When tetragonal Al2 S2 Se2 Zn1 in P-4 is calculated with PET-OMat-S (machine-learned potential), the lowest optical phonon at the zone centre (negative if imaginary) is 68.81 cm⁻¹. When tetragonal K2UO4 (potassium monouranate) in I4/mmm is calculated with r2SCAN meta-GGA, the lowest optical phonon at the zone centre (negative if imaginary) is 99.76 cm⁻¹, the mean electronic relative permittivity is 3.562, the long-wavelength refractive index (mean over directions) is 1.887 and the birefringence (extraordinary less ordinary index) is -0.246. When tetragonal ordered Ge0.5Sn0.5S0.25Te0.75 in P4/mmm is calculated with PET-OMAD-S (machine-learned potential), the lowest optical phonon at the zone centre (negative if imaginary) is -104.8 cm⁻¹. We ran HSE06 hybrid DFT on hexagonal Au3 Ba1 Cu2 in P6/mmm and found that its lowest optical phonon at the zone centre (negative if imaginary) is 60.27 cm⁻¹. We ran PET-OMat-S (machine-learned potential) on orthorhombic Al2 Co1 Ni1 in Amm2 and found that its lowest optical phonon at the zone centre (negative if imaginary) is 85.37 cm⁻¹. We ran HSE06 hybrid DFT on monoclinic Ag1 Cu4 Sn1 in C2 and found that its lowest optical phonon at the zone centre (negative if imaginary) is 42.76 cm⁻¹. When rhombohedral Hg2 Pb2 Se5 Sn1 in R3m is calculated with SevenNet-l3i5 (machine-learned potential), the lowest optical phonon at the zone centre (negative if imaginary) is -54.07 cm⁻¹. When trigonal Al5 In1 P1 Sb5 in P3m1 is calculated with vdW-DF2, the lowest optical phonon at the zone centre (negative if imaginary) is 28.80 cm⁻¹.